Computed values

According to DFT (LDA), PtP [No. 166] (-1.5% (0001) biaxial strain) has a density of electronic states g(E) within roughly 0.2 eV on either side of the Fermi level of 0.549 states/eV per atom and a mean magnitude of the group velocity on the Fermi surface of 5.976 10⁵ m/s.